DFT results

According to MS2, cubic Nb2Cd3P4 (P-43m) has an electronic density of states near the Fermi level (within about 0.2 eV) of 0.639 states/eV per atom.

At the r2SCAN+rVV10 level, monoclinic Ru3NiSi4 (Pm) ((100)-plane biaxial strain: -1.2%) shows an electronic density of states near the Fermi level (within about 0.2 eV) of 0.378 states/eV per atom.